DFT results

According to HSE06 hybrid DFT, the (11-20) surface of Pb3CdS2Se2 (space group R-3m) (4.2 Å film) has a theoretical band gap Eg of 2.6 eV.

According to r2SCAN meta-GGA, Y₆As₂P₃Bi (space group C2, #5) has a theoretical band gap Eg of 0.0 eV.

According to HSE06 hybrid DFT, a (112̄0)-oriented SrGeF₆ surface (space group R3̄m, #166) (7.1 Å thick layer) has a theoretical band gap Eg of 8.5 eV.

According to HISS, a (10-10) film of PtAg₅ (~13 Å thick ({11-20} of the parent hexagonal lattice), outermost Ag replaced by Cu) has a theoretical band gap Eg of 0.0 eV.

At the DFT-LDA level, Ba₃ScO (space group Pm3̄m, #221) shows a theoretical band gap Eg of 0.0 eV.

At the optPBE-vdW level, TaSn₂ (space group P6₂22, #180) shows a theoretical band gap Eg of 0.0 eV.

At the DFT-LDA level, SnSeTe (space group Pnma) shows a theoretical band gap Eg of 0.0 eV.

According to HSE06 hybrid DFT, a (0001) film of MnAu₃ (~9 Å thick, outermost Au replaced by Pt) has a theoretical band gap Eg of 0.0 eV.

At the HISS level, the (100) surface of LuAgTe2 (space group P-421m) (10.3 Å film) shows a theoretical band gap Eg of 1.7 eV.

According to HSE06 hybrid DFT, TaNbS₄ (space group I4₁md, #109) has a theoretical band gap Eg of 0.0 eV.

According to HSE06 hybrid DFT, a (001)-oriented NaRhF₆ surface (space group Fm3̄m, #225) (4.2 Å thick layer) has a theoretical band gap Eg of 2.1 eV.

According to r2SCAN meta-GGA, a (110)-oriented Co₂PdNi₂ surface (space group I4/mmm, #139) (5.4 Å thick layer) has a theoretical band gap Eg of 0.0 eV.